Calculated properties

Compound & Space group & Method & Result \\
\hline
CuSc3O5 & P2_1/m & r²SCAN & calculated band gap 2.51 eV \\
MgHfTa2N4(201) slab & Pmma & r²SCAN & surface energy 2.44 J/m2 \\